interstitial Mo in amorphous TeO2, mean over cells' lowest sites; PBEsol on r2SCAN geometries (remark: not checked against measurements; a learned potential made the glass); trap level Et − Ev (4+/6+): 1.11 eV